Crystal & Symmetry & System & Functional & Result \\
\hline
CsTlSiSe3 & C2/m & - & r2SCAN+rVV10 & ΔHf -0.9 eV/atom \\
AgMg2GaSe4 & Pmn21 & temperature: 300 & derived from AMSET without the carriers' screening of phonons (r2SCAN's bands fitted to HSE06's, with spin-orbit coupling), and from the phonons' Boltzmann equation (r2SCAN) & figure of merit zT at 600 K and optimal electron doping, with κl scaled from its 300 K value 0.2121 \\